Simulation summary

HSE06 predicts that a Hᵢ center in α-quartz SiO₂ (net spin 0 μB at charge +1 and 1 μB at charge 0) (remark: one charge is never the lowest (negative U)) has a transition level above valence band (+1/0) of 5.58 eV and a transition level below conduction band (+1/0) of 2.24 eV.
r2SCAN+rVV10//rev-vdW-DF2 gives TaBr₃* on Si-terminated TaSi₂(10-12) (remark: the same calculation in rev-vdW-DF2 missed its lab check; the surface itself rearranges) an adsorption energy (negative if bound) of -4.74 eV and a formation energy (against Ta(s), HBr(g) and H2(g)) of -4.93 eV.
r2SCAN-D4/SMD//B3LYP-D4 predicts that cleavage of the Si–O bond in Si(CH₃)₃-OH, a molecular model of low-k organosilicate glass, by aqueous HF + H₃O⁺ (3 further explicit waters, etchant at 1 mol/L, its parts already together, direct path with no adduct) (remark: this method missed its lab check) has a Gibbs energy barrier at 25 °C (largest rise from the reactants or any minimum reached first) of 59.2 kJ/mol and a log10 of the Eyring rate per bond in s⁻¹ (25 °C, 1 mol/L of preassociated etchant) of 2.4.
r2SCAN+rVV10 predicts that HfCp(NMe2)3 adsorbed on bare NiSi(010), in the setting Pnma, whose b is the shortest axis (coverage 0.44 per nm², intact) (remark: the thin slab distorts; the surface is metastable, as it has a lower form) has a shortest bond from adsorbate N to surface Ni of 2.08 Å, a shortest bond from adsorbate N to surface Si of 1.93 Å, a largest change in Hf-N bond length on adsorption of 0.213 Å, a largest change in Hf-C bond length on adsorption of 0.049 Å and a largest change in C-N bond length on adsorption of 0.032 Å.
PBEsol ΔSCF on HSE06 geometries predicts that a Si atom (bonded to 1 O at 1.69 Å and 3 Si at 2.36 to 2.42 Å; 2.8 Å from the defect's centre; 2.6 Å into the Si from the interface) at a regular Si-Si bond with added Cl (charge -1; 1.1 Å into the Si from the interface) in a stack of SiO2 on Si(001) (model 2) (remark: atoms' shifts narrowly missed their lab check; one small model of the interface; the passivant doesn't stay bonded at the defect; the frozen core made Si's shifts 12% too large in test molecules) has a core-level Si 2p binding-energy shift (relative to the mean line inside the Si without the defect) of 0.57 eV, an initial-state part of the Si 2p shift (relative to the mean line inside the Si without the defect) of 0.31 eV and a final-state (screening) part of the Si 2p shift (relative to the mean line inside the Si without the defect) of 0.26 eV.
optB88-vdW//r2SCAN+rVV10 gives an inhibitor layer of ethanol (bound by EtOH → C2H5O* + ½ H2) on bare (111) face of platinum (1.67 nm² cell) (remark: r2SCAN+rVV10 missed its lab check on layers' densities and losses) a reaction energy per added molecule (from 0 to 0.6 per nm²) of -0.56 eV, a reaction energy per added molecule (from 0.6 to 1.2 per nm²) of -0.68 eV, a reaction energy per added molecule (from 1.2 to 1.8 per nm²) of -0.77 eV, a reaction energy per added molecule (from 1.8 to 2.4 per nm²) of -0.39 eV, a reaction energy per added molecule (from 2.4 to 3 per nm²) of -0.56 eV and a reaction energy per added molecule (from 3 to 3.6 per nm²) of -0.62 eV.
detailed balance with unit sticking on r2SCAN+rVV10//rev-vdW-DF2 gives CH₃CHNCH₃(ads) on IrAl(110) with Al/Ir termination (remark: the same calculation in rev-vdW-DF2 missed its lab check on binding energies) a log10 of the desorption rate constant in s⁻¹ (200 °C) of 1.7, a log10 of the desorption rate constant in s⁻¹ (300 °C) of 4.7 and a log10 of the desorption rate constant in s⁻¹ (400 °C) of 6.7.
ωB97M-V//ωB97X-D3(BJ) gives TaF₅ + CH₃OH → Ta(CH₃O)F₄ + HF (gas-phase protonolysis) (remark: this method missed its lab check on activation energies; the saddle lies below the separated products) an activation enthalpy at 298 K (from separated reactants, singlet path) of -12.5 kJ/mol.
HSE06 on r2SCAN geometries predicts that an O atom (bonded to 2 In and 1 Zn at 1.98 to 2.10 Å) in low-density a-InGaZnO₄ (ρ = 5.53 g/cm³) (defect-free, quenched sample 7) (remark: such values missed their lab check; a learned potential made the glass) has a quadrupole coupling C_Q of ¹⁷O of 5.11 MHz.
HSE06 predicts that the Σ25 (710)[001] symmetric tilt grain boundary in diamond-cubic Si (remark: not checked against measurements) has a work of separation of 2.37 J/m².
PBEsol gives P substituting for Co at the coincidence interface of Si-terminated CoSi2(111) with Ru(0001) (one solute atom per 0.86 nm², matched at 7:13 surface cells, rotated by 5.2°, Ru strained by 2% and 2%) (remark: the same calculation in r2SCAN missed its lab check; an idealized interface, with no sites tried inside the Ru; the conductor would break within itself first) a Rice-Wang change in the work of separation per solute atom (negative if embrittling) (solute on the Ru fracture surface) of -1.09 eV.
LAK on r2SCAN geometries gives a Ga atom (bonded to 4 O at 1.83 to 1.91 Å) in amorphous In-Ga-Zn oxide (In:Ga:Zn = 1:2:1) (defect-free, quenched sample 4) (remark: such values missed their lab check; a learned potential made the glass) a quadrupole coupling C_Q of ⁷¹Ga of -18.0 MHz.
optB88-vdW//rev-vdW-DF2 predicts that HCl + O → OH + Cl (all species adsorbed on Ni-terminated δ-Ni₂Si(100), indexed with b < a < c) (remark: the same calculation in rev-vdW-DF2 missed its lab check) has an activation barrier from the separately adsorbed reactants of 0.19 eV.
rev-vdW-DF2 predicts that the reaction Ni(Me-amd)2* → Ni(Me-amd)* + Me-amd* on Al/Ni-terminated NiAl(110) (Me-amd: N,N'-dimethylacetamidinate) (remark: this method missed its lab check; the saddle has no imaginary mode on a rigid slab) has an activation barrier from the adsorbed reactant of 0.42 eV and an energy of the transition state relative to the gas-phase reactant of -2.91 eV.
r2SCAN+rVV10 gives a Pᵢ center in cristobalite-like GeSe₂ (No. 122) a Bader charge of the P atom (defect charge +1) of 0.13 e, a Bader charge of the P atom (defect charge 0) of -0.16 e and a Bader charge of the P atom (defect charge -1) of -0.24 e.
BEEF-vdW on rescaled rev-vdW-DF2 geometries predicts that As in place of one Rh atom 4.3 Å below the Al/Rh-terminated RhAl(110) surface (remark: the same calculation in rev-vdW-DF2 missed its lab check on pure metals) has a substitution energy (As taken from gaseous AsH3 minus 3/2 H2, Rh returned to solid Rh) of 3.18 eV.
a collision-limit estimate on ωB97M(2)//PBE0-D3(BJ) predicts that the gas-phase reaction HfCl3(OtBu) → HfCl3 + OtBu (remark: not checked against measurements) has a log10 of an upper bound on the high-pressure rate constant in s⁻¹ (200 °C) of -39.8, a log10 of an upper bound on the high-pressure rate constant in s⁻¹ (300 °C) of -29.4 and a log10 of an upper bound on the high-pressure rate constant in s⁻¹ (400 °C) of -22.2.
HISS predicts that amorphous indium gallium zinc oxide (In:Ga:Zn = 2:1:1 in atomic ratio) with interstitial oxygen (at a site where it rests at charge 0 as a peroxide ion, with O bonded to In at 2.25 Å, In at 2.38 Å, In at 2.43 Å, and O bonded to In at 2.27 Å, Ga at 2.34 Å, In at 2.47 Å, Fermi level at the conduction band minimum, against ½O2) (remark: a learned potential made the glass; not checked against measurements, and a related check on crystals missed; one site in one model) has a formation energy (charge 0) of 0.88 eV.
PBEsol predicts that aluminum–germanium co-doped tetragonal HfO₂ (P42/nmc), on 12.5% and 6.25% of cation sites respectively, with 3.12% of O sites vacant as compensation (stress-free, one quasi-random Hf26Al4Ge2O62 cell) (remark: the same calculation in r2SCAN+rVV10 missed its lab check; the polar phase is strongly distorted; the tetragonal cell is distorted, and is tetragonal only on average) has an energy relative to the polar Pca21 phase of -70.8 meV per formula unit.
r2SCAN+rVV10//rev-vdW-DF2 gives Rh₂Al₅ (No. 194) a harmonic enthalpy of formation at 298 K of -0.780 eV/atom.
BEEF-vdW on rev-vdW-DF2 geometries predicts that an ordered monolayer of the aminosilane C8H21NSi (O-H* + R-SiMe2(NMe2) → O-SiMe2R* + HNMe2, R = butyl) on hydroxylated α-Al₂O₃(0001) (15.3 bridging OH/nm²) (remark: not checked against measurements; a small difference, which magnifies errors) has a reaction energy per added molecule (on going from 2.04 to 2.56 per nm², negative if favourable) of -0.3 eV and a reaction energy per added molecule (on going from 2.56 to 3.41 per nm², negative if favourable) of 4.3 eV.
ωB97M-V/SMD//B3LYP-D4 predicts that Si–Ge bond cleavage in Si(GeH₃)₃-GeH₃ (a cluster model of SiGe) by HF₂⁻ in aqueous solution (3 further explicit waters, etchant at 1 mol/L, associative path) (remark: this method missed its lab check) has an electronic energy of the product complex relative to the separated reactants of -80.7 kJ/mol.
PBEsol predicts that a Brᵢ center in C (No. 227) (in the lowest form on its migration path) (remark: the same calculation in r2SCAN missed its lab check) has a relaxation volume (charge +1, Fermi level at the valence band top) of 22.9 Å³ and a relaxation volume (charge +1, Fermi level at the conduction band bottom) of 23.7 Å³.
harmonic transition-state theory on rev-vdW-DF2 gives the reaction Co(CH2CHCH2)(CO)3* → Co(CH2CHCH2)(CO)2* + CO* on Co/Si-terminated CoSi(100) precovered with 3.8 CO per nm² (1.56 nm² cell) (remark: this method missed its lab check on clean surfaces' barriers; the barrier may be too high, as the path starts above the reactants' lowest state; an earlier saddle may be higher) a log10 of the forward rate constant in s⁻¹ (200 °C) of 8.1, a log10 of the forward rate constant in s⁻¹ (300 °C) of 9.2, a log10 of the forward rate constant in s⁻¹ (400 °C) of 10.0 and a log10 of the reaction probability per collision from the gas (300 °C, if the layer doesn't block it) of 0.0.
rev-vdW-DF2 gives 1H-TaS₂ monolayer, free-standing, with one top-side S point vacancy and one Sn atom (remark: the same calculation in r2SCAN+rVV10 missed its lab check) a binding energy (at its deepest site, against the free atom, positive if bound) of 3.44 eV, an energy relative to the free atom (at the transition state for passing through) of 1.22 eV, an energy relative to bulk Sn (at its deepest site) of -0.15 eV, an energy relative to bulk Sn (at the transition state for passing through) of 4.51 eV, an energy relative to an adatom on the pristine sheet (at its deepest site) of 0.44 eV and an energy relative to an adatom on the pristine sheet (at the transition state for passing through) of 5.11 eV.
transition-state theory with Eckart tunneling on PBE0-D3(BJ)//ωB97X-D3(BJ) gives InCl₃ + HCOOH → In(HCOO)Cl₂ + HCl (gas-phase protonolysis) (remark: the same calculation in ωB97M-V missed its lab check on rates; overstated, as the saddle lies below the reactants) a log10 of the rate constant in cm³ molecule⁻¹ s⁻¹ (100 °C, high-pressure limit) of -14.0, a log10 of the rate constant in cm³ molecule⁻¹ s⁻¹ (200 °C, high-pressure limit) of -14.0, a log10 of the rate constant in cm³ molecule⁻¹ s⁻¹ (300 °C, high-pressure limit) of -13.9 and a log10 of the rate constant in cm³ molecule⁻¹ s⁻¹ (400 °C, high-pressure limit) of -13.9.
ωB97M-V//PBE0-D3(BJ) in PySCF predicts that the gas-phase reaction SiHCl3 → SiHCl2 + Cl (remark: not checked against measurements) has a reaction enthalpy at 298 K of 467.3 kJ/mol.
rev-vdW-DF2 gives the band of the bend of CH bonded to two C and Ru (mixed with the bend of NH bonded to C and Ru; C-C stretch of CH bonded to two C and Ru; the 4th highest in wavenumber of 7 such; 3 modes per cell) at the reacting site after the step aniline → NHPh* + H* (aniline dissociates at a bond to H) on bare (0001)-oriented Ru (1.0 nm² cell) (remark: such values missed their lab check in r2SCAN+rVV10; the product may have lower forms) a harmonic wavenumber (intensity-weighted mean) of 1095 cm-1.
HSE06 ΔSCF on r2SCAN+rVV10 geometries gives a Hf atom (in C6H18HfN3; bonded to 3 N, and to 2 O of the surface) of the adsorbed product of the step O-H* + Hf(NMe2)4 → O-Hf(NMe2)3* + HNMe2 on a-HfO₂ (6.7 OH/nm²) (coverage 0.84 per nm²) (remark: its lab check passed, but had no case like this; one small patch, and a learned potential made the glass; the product may have lower forms; less sure for a transition metal in a compound) a core-level Hf 4f7/2 binding-energy shift (relative to the substrate's own line) of -0.52 eV.
HSE06 on r2SCAN+rVV10 geometries predicts that perovskite SrTiO3 with 1 Hf for Ti in 8 formula units (stress-free) (remark: not checked against measurements) has an energy relative to 0.875 perovskite SrTiO3 + 0.125 perovskite SrHfO3 of 36.7 meV per formula unit.
r2SCAN+rVV10 gives a substrate-free Hf₀.₅Zr₀.₅O₂ film 6 cation layers thick, cut parallel to the (010) plane of the non-polar Pbcn crystal (indexed on a 4.9 × 5.7 × 5.2 Å cell, Hf and Zr in alternate planes, with 1 H2O taken up on each face per 26 Å² cell) (remark: not checked against measurements; it may have no barrier to the lower form; only metastable) an energy relative to the bulk monoclinic (P21/c) phase and free H2O at 0 K of 333.6 meV per cation and an energy above the lowest structure found for this film of 123 meV per cation.
HSE06 predicts that MgNi₆Si₆ (No. 191) (r2SCAN structure) has a ballistic conductance per area (across the (0001) plane) of 0.700 ×10¹⁵ S/m², a ballistic conductance per area (across the (10-10) plane) of 0.356 ×10¹⁵ S/m², a ballistic conductance per area (across the (11-20) plane) of 0.361 ×10¹⁵ S/m² and a ballistic conductance per area (across the (10-11) plane) of 0.489 ×10¹⁵ S/m².